Simulation summary

GFN1-xTB (tight binding) predicts that rock-salt carborundum (Fm3̄m, #225) has a structural energy difference relative to the P3m1 form of 162.7 meV per atom.